Computed values

- OSiO adsorbed on the Rh (111) facet: r²SCAN+rVV10//rev-vdW-DF2 (remark: the same calculation in rev-vdW-DF2 missed its lab check; the slab's lower magnetic state isn't used) formation energy (against H2O(g), SiH4(g) and H2(g)) -1.49 eV
- zinc-blende indium phosphide, phosphorus–indium divacancy, charge -2, atom: In with 3 P at 2.61 to 2.67 Å and 1 In at 3.15 Å, 2.1 Å from the defect: r2SCAN Bader charge of In (ground state) 0.59 e, change in the Bader charge of In (from the perfect crystal) -0.23 e
- gaseous RuCl2(CO)4⁻, doublet, in loosely held pieces, anion of: tetracarbonyldichlororuthenium: ωB97X-D3(BJ) Hirshfeld charge on the Ru atom 0.25 e, Hirshfeld charge on each Cl atom -0.41 e, Hirshfeld spin population on the Ru atom 0.62, Hirshfeld spin population on each Cl atom 0.04
- gaseous GeMe3(acac), name: (acetylacetonato)trimethylgermane: PBE0-D3(BJ)//ωB97X-D3(BJ) (remark: not checked against measurements; the ion is at best metastable) adiabatic electron affinity 0.09 eV, anion vertical detachment energy 0.63 eV
- vapor-phase conversion of RhCl(PF₃)₂ and Zn(C₂H₅)₂ into Rh(C₂H₅)(PF₃)₂ and Zn(C₂H₅)Cl by exchange of ligands: PW6B95-D3(BJ)//ωB97X-D3(BJ) (remark: not checked against measurements) reaction enthalpy at 298 K -98.8 kJ/mol
- Ru(EtCp)2 adsorbed on Ru(0001) precovered with 3.8 NH per nm², 1.59 nm² of surface per periodic cell: r²SCAN+rVV10//rev-vdW-DF2 (remark: the same calculation in rev-vdW-DF2 missed its lab check on clean surfaces) adsorption energy (negative if bound) -1.32 eV, change in adsorption energy from the clean surface (positive if weaker) 0.51 eV
- MgOs3B4 (space group Cmcm), r2SCAN structure, axes a < c < b: r2SCAN product ρλ of resistivity and mean free path (constant mean free path, along a) 16.5 ×10⁻¹⁶ Ω m², product ρλ of resistivity and mean free path (constant mean free path, along b) 51.2 ×10⁻¹⁶ Ω m², product ρλ of resistivity and mean free path (constant mean free path, along c) 10.6 ×10⁻¹⁶ Ω m², product ρλ of resistivity and mean free path (constant mean free path, from the conductivity's mean over directions) 17.2 ×10⁻¹⁶ Ω m²
- gas-phase reaction Ta3F15 → 3 TaF5: optB88-vdW//PBE0-D3(BJ) (remark: not checked against measurements) dissociation enthalpy at 298 K 182.5 kJ/mol